DFT results

compound, case, method, remark, result
amorphous In-Ga-Zn-O (In:Ga:Zn = 1:2:1), "O atom (bonded to 1 In, 1 Ga and 1 Zn at 1.88 to 2.14 Å), undefected host, quenched structure no. 6", HSE06 on r2SCAN geometries, such values missed their lab check; a learned potential made the glass, ¹⁷O quadrupole coupling C_Q (eQV_zz/h) 2.17 MHz
amorphous In-Ga-Zn-O (In:Ga:Zn = 1:4:1), "O atom (bonded to 1 In and 2 Zn at 1.91 to 1.99 Å), undefected host, quenched structure no. 3", r2SCAN, such values missed their lab check; a learned potential made the glass, ¹⁷O quadrupole coupling C_Q (eQV_zz/h) 5.72 MHz; quadrupolar asymmetry parameter ηQ 0.70
amorphous In-Ga-Zn-O (In:Ga:Zn = 10:1:1), "O atom (bonded to 2 In, 1 Ga and 1 Zn; 3.17 Å from the defect) at interstitial H (charge -1; as H on metal; nearest metals Zn at 1.9 Å, Ga at 2.0 Å, In at 2.1 Å, In at 3.1 Å and In at 3.1 Å)", r2SCAN, such values missed their lab check; a learned potential made the glass; usually not the lowest form at this charge, ¹⁷O quadrupole coupling C_Q (eQV_zz/h) 4.14 MHz; quadrupolar asymmetry parameter ηQ 0.42
amorphous oxide of In and Zn in the atomic ratio 1:3, "O atom (bonded to 1 In and 3 Zn; 3.35 Å from the defect) at interstitial H (charge -1; as a hydroxyl; nearest metals Zn at 2.4 Å, Zn at 2.4 Å, Zn at 2.7 Å, Zn at 2.8 Å and Zn at 2.9 Å)", HSE06 on r2SCAN geometries, "such values missed their lab check; a learned potential made the glass; it may ionize in a larger cell; metals trap two of the electrons, and in HSE06 such forms are almost never as stable as charge +1; includes a lasting rearrangement of the glass", ¹⁷O quadrupole coupling C_Q (eQV_zz/h) 1.74 MHz
amorphous In-Ga-Zn-O (In:Ga:Zn = 2:3:1), "O atom (of a hydroxyl; neighbours Ga at 1.88 Å (which has 4 O), Ga at 1.95 Å (5 O); H at 1.011 Å; 1.01 Å from the defect) at interstitial H (charge +1; as a hydroxyl; nearest metals Ga at 2.3 Å, Ga at 2.5 Å, Ga at 2.5 Å, Ga at 2.9 Å and Zn at 3.0 Å)", r2SCAN, such values missed their lab check; a learned potential made the glass; includes a lasting rearrangement of the glass, ¹⁷O quadrupole coupling C_Q (eQV_zz/h) 5.88 MHz; quadrupolar asymmetry parameter ηQ 0.18
amorphous oxide of In and Zn in the atomic ratio 2:1, "O atom (bonded to 4 In at 2.10 to 2.28 Å), undefected host, quenched structure no. 6", HSE06 on r2SCAN geometries, such values missed their lab check; a learned potential made the glass, ¹⁷O quadrupole coupling C_Q (eQV_zz/h) -1.18 MHz
amorphous Ga-Zn oxide (Ga:Zn = 2:1), "O atom (bonded to 1 Ga and 3 Zn; 2.68 Å from the defect) at an O vacancy holding one H (charge -1; as H on metal; the missing O was bonded to 2 Ga and 2 Zn; nearest metals Ga at 1.8 Å, Zn at 2.1 Å, Zn at 2.1 Å, Ga at 2.4 Å and Ga at 3.3 Å)", HSE06 on r2SCAN geometries, such values missed their lab check; a learned potential made the glass; metals trap two of the electrons; includes a lasting rearrangement of the glass, ¹⁷O quadrupole coupling C_Q (eQV_zz/h) 4.06 MHz
amorphous In-Ga oxide (In:Ga = 1:5), "O atom (bonded to 1 In and 2 Ga; 3.34 Å from the defect) at an O vacancy holding two H (charge +2; as one H on metal and a hydroxyl; the missing O was bonded to 3 Ga; nearest metals Ga at 1.9 Å, Ga at 2.2 Å, Ga at 2.3 Å, In at 3.5 Å and Ga at 3.7 Å)", LAK on r2SCAN geometries, such values missed their lab check; a learned potential made the glass, ¹⁷O quadrupole coupling C_Q (eQV_zz/h) 3.50 MHz
amorphous oxide of Ga and Zn in the atomic ratio 1:2, "O atom (bonded to 1 Ga and 3 Zn at 1.86 to 2.13 Å), undefected host, quenched structure no. 3", HSE06 on r2SCAN geometries, such values missed their lab check; a learned potential made the glass, ¹⁷O quadrupole coupling C_Q (eQV_zz/h) 2.81 MHz
amorphous In-Ga-Zn-O (In:Ga:Zn = 4:2:3), "O atom (bonded to 1 In and 3 Zn; 2.91 Å from the defect) at interstitial H (charge -1; as H on metal; nearest metals Zn at 1.6 Å, In at 2.0 Å, Zn at 2.7 Å, Zn at 2.8 Å and Zn at 3.1 Å)", HSE06 on r2SCAN geometries, such values missed their lab check; a learned potential made the glass; usually not the lowest form at this charge; includes a lasting rearrangement of the glass, ¹⁷O quadrupole coupling C_Q (eQV_zz/h) 1.63 MHz
amorphous Ga-Zn oxide (Ga:Zn = 1:5), "O atom (bonded to 1 Ga and 3 Zn; 3.01 Å from the defect) at interstitial H (charge -1; as H on metal; nearest metals Zn at 1.6 Å, Zn at 1.7 Å, Zn at 2.7 Å, Zn at 2.9 Å and Zn at 3.0 Å)", HSE06 on r2SCAN geometries, such values missed their lab check; a learned potential made the glass; usually not the lowest form at this charge; includes a lasting rearrangement of the glass, ¹⁷O quadrupole coupling C_Q (eQV_zz/h) -2.78 MHz
amorphous In-Ga oxide (In:Ga = 1:2), "O atom (bonded to 3 Ga at 1.86 to 2.00 Å), defect-free, quenched sample 5", r2SCAN, such values missed their lab check; a learned potential made the glass, ¹⁷O quadrupole coupling C_Q (eQV_zz/h) 4.13 MHz; quadrupolar asymmetry parameter ηQ 0.64
amorphous oxide of In and Zn in the atomic ratio 1:1, "O atom (bonded to 2 In and 2 Zn; 3.53 Å from the defect) at an O vacancy with one H 3.6 Å away (charge -1; as H on metal; the missing O was bonded to 1 In and 3 Zn; the metals nearest to the vacant site are In at 2.0 Å, Zn at 2.1 Å, In at 2.4 Å, In at 2.6 Å and Zn at 3.1 Å)", r2SCAN, "such values missed their lab check; a learned potential made the glass; it may ionize in a larger cell; metals trap two of the electrons, and in HSE06 such forms are almost never as stable as charge +1", ¹⁷O quadrupole coupling C_Q (eQV_zz/h) 2.14 MHz; quadrupolar asymmetry parameter ηQ 0.09
amorphous In-Ga-Zn-O (In:Ga:Zn = 5:1:6), "O atom (neighbours In at 2.03 Å (which has 5 O), In at 2.06 Å (5 O), In at 2.10 Å (5 O); 2.82 Å from the defect) at an O vacancy holding one H (charge +1; as H on metal; the missing O was bonded to 3 In; nearest metals In at 2.1 Å, In at 2.3 Å, In at 2.5 Å, Zn at 3.4 Å and In at 3.5 Å)", r2SCAN, such values missed their lab check; a learned potential made the glass, ¹⁷O quadrupole coupling C_Q (eQV_zz/h) 5.91 MHz; quadrupolar asymmetry parameter ηQ 0.34
amorphous Ga2O3, "O atom (bonded to 3 Ga; 2.52 Å from the defect) at an O vacancy (charge 0; the missing O was bonded to 3 Ga; nearest metals Ga at 1.6 Å, Ga at 1.8 Å, Ga at 2.1 Å, Ga at 3.1 Å and Ga at 3.3 Å)", LAK on r2SCAN geometries, such values missed their lab check; a learned potential made the glass, ¹⁷O quadrupole coupling C_Q (eQV_zz/h) 5.61 MHz
amorphous oxide of In and Zn in the atomic ratio 1:2, "O atom (bonded to 2 In and 2 Zn; 2.85 Å from the defect) at interstitial H (charge +1; as a hydroxyl; nearest metals Zn at 2.4 Å, Zn at 2.5 Å, In at 2.7 Å, In at 2.7 Å and Zn at 3.0 Å)", HSE06 on r2SCAN geometries, such values missed their lab check; a learned potential made the glass, ¹⁷O quadrupole coupling C_Q (eQV_zz/h) 2.72 MHz
amorphous oxide of In and Zn in the atomic ratio 1:5, "O atom (bonded to 1 In and 3 Zn; 3.03 Å from the defect) at interstitial H (charge -1; as H on metal; nearest metals Zn at 1.7 Å, Zn at 1.7 Å, Zn at 1.9 Å, Zn at 3.1 Å and Zn at 3.2 Å)", LAK on r2SCAN geometries, such values missed their lab check; a learned potential made the glass; usually not the lowest form at this charge, ¹⁷O quadrupole coupling C_Q (eQV_zz/h) 1.64 MHz
amorphous In-Ga oxide (In:Ga = 2:1), "O atom (bonded to 3 In and 1 Ga; 3.07 Å from the defect) at interstitial H (charge -1; as H on metal; nearest metals Ga at 1.8 Å, In at 1.9 Å, Ga at 2.5 Å, Ga at 2.9 Å and Ga at 3.1 Å)", HSE06 on r2SCAN geometries, such values missed their lab check; a learned potential made the glass; usually not the lowest form at this charge, ¹⁷O quadrupole coupling C_Q (eQV_zz/h) 4.52 MHz
amorphous In-Ga-Zn-O (In:Ga:Zn = 3:2:1), "O atom (bonded to 1 In, 1 Ga and 1 Zn; 3.08 Å from the defect) at interstitial H (charge -1; as H on metal; nearest metals Zn at 1.8 Å, In at 1.9 Å, Ga at 2.6 Å, Ga at 3.0 Å and In at 3.0 Å)", LAK on r2SCAN geometries, such values missed their lab check; a learned potential made the glass; usually not the lowest form at this charge, ¹⁷O quadrupole coupling C_Q (eQV_zz/h) -3.20 MHz
amorphous oxide of In and Zn in the atomic ratio 5:1, "O atom (bonded to 2 In and 1 Zn; to 3 In without the defect; 1.69 Å from the defect) at interstitial H (charge -1; as a hydroxyl; nearest metals Zn at 2.2 Å, In at 2.3 Å, In at 2.6 Å, In at 2.8 Å and In at 3.4 Å)", LAK on r2SCAN geometries, "such values missed their lab check; a learned potential made the glass; it may ionize in a larger cell; metals trap two of the electrons, and in HSE06 such forms are almost never as stable as charge +1", ¹⁷O quadrupole coupling C_Q (eQV_zz/h) 3.70 MHz
amorphous oxide of Ga and Zn in the atomic ratio 1:1, "O atom (bonded to 1 Ga and 2 Zn; to 1 Ga and 3 Zn without the defect; 2.85 Å from the defect) at interstitial H (charge -1; as H on metal; nearest metals Zn at 1.7 Å, Zn at 1.8 Å, Zn at 2.3 Å, Zn at 2.4 Å and Zn at 2.7 Å)", r2SCAN, such values missed their lab check; a learned potential made the glass; usually not the lowest form at this charge; includes a lasting rearrangement of the glass, ¹⁷O quadrupole coupling C_Q (eQV_zz/h) -3.58 MHz; quadrupolar asymmetry parameter ηQ 0.77
amorphous In-Ga-Zn oxide (In:Ga:Zn = 1:3:2), "O atom (bonded to 1 In, 2 Ga and 2 Zn; to 1 In, 1 Ga and 2 Zn without the defect; 2.32 Å from the defect) at an O vacancy (charge +2; the missing O was bonded to 2 Ga and 1 Zn; nearest metals Ga at 2.0 Å, Zn at 2.2 Å, Ga at 2.2 Å, Ga at 2.9 Å and Ga at 2.9 Å)", r2SCAN, such values missed their lab check; a learned potential made the glass, ¹⁷O quadrupole coupling C_Q (eQV_zz/h) -1.08 MHz; quadrupolar asymmetry parameter ηQ 0.57
amorphous In-Ga-Zn-O (In:Ga:Zn = 3:1:1), "O atom (bonded to 2 In and 2 Zn; 2.97 Å from the defect) at an O vacancy (charge +2; the missing O was bonded to 3 In; nearest metals In at 2.4 Å, In at 2.5 Å, In at 3.0 Å, Zn at 3.1 Å and In at 3.2 Å)", r2SCAN, such values missed their lab check; a learned potential made the glass, ¹⁷O quadrupole coupling C_Q (eQV_zz/h) 2.58 MHz; quadrupolar asymmetry parameter ηQ 0.34
amorphous In-Ga-Zn-O (In:Ga:Zn = 3:1:2), "O atom (bonded to 2 In and 2 Zn; 3.19 Å from the defect) at an O vacancy with one H 3.3 Å away (charge -1; as H on metal; the missing O was bonded to 3 In and 1 Zn; the metals nearest to the vacant site are In at 1.7 Å, In at 2.1 Å, In at 2.5 Å, In at 2.7 Å and Zn at 3.7 Å)", r2SCAN, "such values missed their lab check; a learned potential made the glass; it may ionize in a larger cell; metals trap two of the electrons, and in HSE06 such forms are almost never as stable as charge +1", ¹⁷O quadrupole coupling C_Q (eQV_zz/h) -1.59 MHz; quadrupolar asymmetry parameter ηQ 0.08
amorphous In-Ga-Zn-O (In:Ga:Zn = 1:1:2), "O atom (bonded to 2 In and 1 Zn; 3.37 Å from the defect) at an O vacancy holding one H (charge +1; as H on metal; the missing O was bonded to 2 In and 2 Zn; nearest metals Zn at 1.7 Å, In at 2.2 Å, In at 2.5 Å, Zn at 2.7 Å and Ga at 3.2 Å)", LAK on r2SCAN geometries, such values missed their lab check; a learned potential made the glass, ¹⁷O quadrupole coupling C_Q (eQV_zz/h) 3.98 MHz
amorphous Ga-Zn oxide (Ga:Zn = 5:1), "O atom (bonded to 3 Ga at 1.94 to 1.97 Å), defect-free, quenched sample 6", HSE06 on r2SCAN geometries, such values missed their lab check; a learned potential made the glass, ¹⁷O quadrupole coupling C_Q (eQV_zz/h) 3.24 MHz
amorphous In-Ga-Zn oxide (In:Ga:Zn = 2:1:1), "O atom (bonded to 4 In; 3.41 Å from the defect) at an O vacancy holding one H (charge -1; as H on metal; the missing O was bonded to 1 In, 2 Ga and 1 Zn; nearest metals Ga at 1.6 Å, Ga at 1.6 Å, Zn at 2.1 Å, In at 2.1 Å and In at 3.7 Å)", LAK on r2SCAN geometries, "such values missed their lab check; a learned potential made the glass; it may ionize in a larger cell; metals trap two of the electrons, and in HSE06 such forms are almost never as stable as charge +1; the sign means little, as η is near 1", ¹⁷O quadrupole coupling C_Q (eQV_zz/h) 2.86 MHz
amorphous oxide of In and Ga in the atomic ratio 3:1, "O atom (bonded to 4 In; 2.68 Å from the defect) at interstitial H (charge -1; as H on metal; nearest metals In at 1.8 Å, In at 2.1 Å, In at 2.3 Å, In at 2.8 Å and In at 3.5 Å)", r2SCAN, such values missed their lab check; a learned potential made the glass; usually not the lowest form at this charge, ¹⁷O quadrupole coupling C_Q (eQV_zz/h) 0.63 MHz; quadrupolar asymmetry parameter ηQ 0.62
amorphous In-Ga-Zn-O (In:Ga:Zn = 1:1:4), "O atom (bonded to 1 In, 1 Ga and 2 Zn; 2.78 Å from the defect) at an O vacancy holding one H (charge -1; as H on metal; the missing O was bonded to 1 In and 2 Zn; nearest metals Zn at 1.6 Å, Zn at 1.8 Å, In at 1.8 Å, In at 2.8 Å and Zn at 2.8 Å)", r2SCAN, "such values missed their lab check; a learned potential made the glass; metals trap two of the electrons, and in HSE06 such forms are almost never as stable as charge +1", ¹⁷O quadrupole coupling C_Q (eQV_zz/h) 3.10 MHz; quadrupolar asymmetry parameter ηQ 0.73
amorphous In-Ga-Zn-O (In:Ga:Zn = 1:3:6), "O atom (bonded to 2 Ga and 2 Zn; 3.55 Å from the defect) at interstitial H (charge -1; as a hydroxyl; nearest metals Ga at 2.3 Å, Zn at 2.3 Å, Zn at 2.6 Å, Zn at 2.7 Å and Zn at 2.8 Å)", HSE06 on r2SCAN geometries, "such values missed their lab check; a learned potential made the glass; metals trap two of the electrons, and in HSE06 such forms are almost never as stable as charge +1", ¹⁷O quadrupole coupling C_Q (eQV_zz/h) -2.24 MHz
amorphous In-Ga-Zn-O (In:Ga:Zn = 4:1:1), "O atom (bonded to 3 In and 1 Zn; 3.56 Å from the defect) at interstitial H (charge +1; as a hydroxyl; nearest metals Ga at 2.7 Å, In at 2.7 Å, In at 2.8 Å, In at 2.9 Å and In at 3.0 Å)", HSE06 on r2SCAN geometries, such values missed their lab check; a learned potential made the glass; includes a lasting rearrangement of the glass, ¹⁷O quadrupole coupling C_Q (eQV_zz/h) -2.07 MHz
low-density a-InGaZnO4 model with ρ = 5.24 g·cm⁻³, "O atom (bonded to 2 In, 1 Ga and 1 Zn; 3.84 Å from the defect) at an O vacancy (charge +2; the missing O was bonded to 1 In, 1 Ga and 1 Zn; nearest metals Ga at 2.4 Å, In at 2.5 Å, Zn at 2.6 Å, Ga at 2.8 Å and Zn at 3.3 Å)", HSE06 on r2SCAN geometries, such values missed their lab check; a learned potential made the glass, ¹⁷O quadrupole coupling C_Q (eQV_zz/h) 3.37 MHz